DFT results

| crystal | symmetry | theory | result |
|---|---|---|---|
| AlInCu$_2$Te$_4$ | I$\bar{4}$2m, no. 121 | r2SCAN+rVV10 | averaged Cu self-IFC 67 N/m; averaged In self-IFC 115 N/m; averaged Al self-IFC 133 N/m; averaged Te self-IFC 128 N/m |
| IrAuS$_2$ | P6$_3$/mmc, no. 194 | r2SCAN meta-GGA | averaged Au self-IFC 117 N/m; averaged Ir self-IFC 365 N/m; averaged S self-IFC 255 N/m |
| Ca$_4$SeS$_3$ | P2/c, no. 13 | r2SCAN meta-GGA | averaged Ca self-IFC 86 N/m; averaged Se self-IFC 97 N/m; averaged S self-IFC 89 N/m |
| Sc$_2$O$_2$S | P6$_3$/mmc, no. 194 | r2SCAN meta-GGA | averaged Sc self-IFC 215 N/m; averaged O self-IFC 193 N/m; averaged S self-IFC 139 N/m |
| Mg$_2$Si$_2$AsP$_3$ | C2, no. 5 | r2SCAN meta-GGA | averaged Mg self-IFC 99 N/m; averaged Si self-IFC 233 N/m; averaged As self-IFC 173 N/m; averaged P self-IFC 186 N/m |
| MnPS$_4$ | C2/m, no. 12 | r2SCAN+rVV10 | averaged Mn self-IFC 247 N/m; averaged P self-IFC 176 N/m; averaged S self-IFC 147 N/m |
| SnSbF$_5$ | Pbcm, no. 57 | r2SCAN+rVV10 | averaged Sn self-IFC 135 N/m; averaged Sb self-IFC 292 N/m; averaged F self-IFC 88 N/m |
| NaSnN | P63mc | r2SCAN+rVV10 | averaged Na self-IFC 49 N/m; averaged Sn self-IFC 205 N/m; averaged N self-IFC 170 N/m |
| AuHf | P4/nmm, no. 129 | r2SCAN meta-GGA | averaged Hf self-IFC 175 N/m; averaged Au self-IFC 112 N/m |
| AlPtMnTi | F$\bar{4}$3m, no. 216 | r2SCAN meta-GGA | averaged Ti self-IFC 215 N/m; averaged Mn self-IFC 186 N/m; averaged Pt self-IFC 234 N/m; averaged Al self-IFC 161 N/m |
| FeSn$_2$C$_6$N$_6$ | P$\bar{3}$, no. 147 | r2SCAN+rVV10 | averaged Fe self-IFC 614 N/m; averaged Sn self-IFC 134 N/m; averaged C self-IFC 707 N/m; averaged N self-IFC 624 N/m |
| GeSi | C2/m | r2SCAN meta-GGA | averaged Ge self-IFC 196 N/m; averaged Si self-IFC 209 N/m |
| MnFeSbO6 | P42nm | r2SCAN+U | averaged Mn self-IFC 425 N/m; averaged Fe self-IFC 253 N/m; averaged Sb self-IFC 534 N/m; averaged O self-IFC 242 N/m |
| ZnInF3 | Pm-3m | r2SCAN meta-GGA | averaged Zn self-IFC 139 N/m; averaged In self-IFC 33 N/m; averaged F self-IFC 63 N/m |
| BaZrGe2O7 | C2 | r2SCAN meta-GGA | averaged Ba self-IFC 143 N/m; averaged Zr self-IFC 347 N/m; averaged Ge self-IFC 563 N/m; averaged O self-IFC 241 N/m |
| rock salt CsF | Fm$\bar{3}$m, no. 225 | r2SCAN meta-GGA | averaged Cs self-IFC 34 N/m; averaged F self-IFC 27 N/m |
| Ba2BiCmO6 | P21/c | r2SCAN meta-GGA | averaged Ba self-IFC 82 N/m; averaged Bi self-IFC 444 N/m; mean self-force constant of the Cm atoms 233 N/m; averaged O self-IFC 124 N/m |
| Zn2Cr3O8 | P63mc | r2SCAN+U | averaged Zn self-IFC 151 N/m; averaged Cr self-IFC 385 N/m; averaged O self-IFC 224 N/m |
| InGeS$_3$ | P$\bar{3}$1m, no. 162 | r2SCAN+rVV10 | averaged In self-IFC 110 N/m; averaged Ge self-IFC 272 N/m; averaged S self-IFC 130 N/m |
| CaHfS$_3$O$_{12}$ | R3c, no. 161 | r2SCAN meta-GGA | averaged Ca self-IFC 154 N/m; averaged Hf self-IFC 400 N/m; averaged S self-IFC 1276 N/m; averaged O self-IFC 382 N/m |
| MnH₂CPO₆ | C2/m | r2SCAN+U | averaged Mn self-IFC 133 N/m; averaged H self-IFC 219 N/m; averaged C self-IFC 893 N/m; averaged P self-IFC 1047 N/m; averaged O self-IFC 424 N/m |
| Co$_2$Ba$_2$ClF$_7$ | P2$_1$/m, no. 11 | r2SCAN+U | averaged Ba self-IFC 92 N/m; averaged Co self-IFC 205 N/m; averaged Cl self-IFC 60 N/m; averaged F self-IFC 87 N/m |
| Gd$_6$Cs$_2$N$_2$Te$_7$ | C2/m, no. 12 | r2SCAN+rVV10 | averaged Cs self-IFC 22 N/m; averaged Gd self-IFC 139 N/m; averaged N self-IFC 164 N/m; averaged Te self-IFC 77 N/m |
| GaSiS$_3$ | P$\bar{3}$1m, no. 162 | r2SCAN+rVV10 | averaged Ga self-IFC 95 N/m; averaged Si self-IFC 317 N/m; averaged S self-IFC 150 N/m |